Compound & Symmetry & System & Functional & Remark & Result \\
\hline
Sc$_3$Y$_2$Al$_2$N$_7$ & No. 166 & - & DFT-HSE06 & - & lowest zone-centre optic mode frequency (negative when imaginary) 76.65 cm^-1 \\
InGaPSb & No. 25 & - & DFT-r2SCAN & - & lowest zone-centre optic mode frequency (negative when imaginary) 32.44 cm^-1 \\
MgYPt$_4$ & No. 216 & - & HSEsol & - & lowest zone-centre optic mode frequency (negative when imaginary) 11.55 cm^-1 \\
ordered HgSe$_{0.5}$Te$_{0.5}$ & No. 156 & under uniaxial strain of +1.5% in the [1$\bar{1}$00] direction & DFT-PBEsol & - & lowest zone-centre optic mode frequency (negative when imaginary) 16.88 cm^-1 \\
Na2SnTeO6 & R3 & +2% uniaxial strain along [0001], other dimensions held & DFT-r2SCAN & - & lowest zone-centre optic mode frequency (negative when imaginary) 142.3 cm^-1; orientationally averaged electronic relative permittivity ε$_r$,∞ 3.066; static refractive index n(0) averaged over directions 1.751; refractive index difference n$_e$ − n$_o$ -0.198 \\
stibnite Sb$_2$S$_3$ & No. 62 & +1.5% equibiaxial strain in (001) & rVV10 & - & lowest zone-centre optic mode frequency (negative when imaginary) 14.47 cm^-1 \\
ordered PbGe$_{0.5}$Si$_{2.5}$ & No. 156 & - & DFT-r2SCAN & metallic, and in good metals electrons carry most of the heat; the lattice part leaves out scattering by electrons, so may be too high & lowest zone-centre optic mode frequency (negative when imaginary) 33.20 cm^-1; average lattice thermal conductivity at 300 K 20.76 W/(m·K); lattice thermal conductivity perpendicular to the c axis at 300 K 25.81 W/(m·K); c-axis κ$_{lat}$ at 300 K 10.66 W/(m·K); mean κ$_{lat}$ of the monoisotopic crystal at T = 300 K 21.80 W/(m·K) \\
BaLaNO & R3m & - & DFT-PBEsol & doubtful: the cell's symmetry or starting geometry may have kept it from a lower structure & lowest zone-centre optic mode frequency (negative when imaginary) 52.73 cm^-1 \\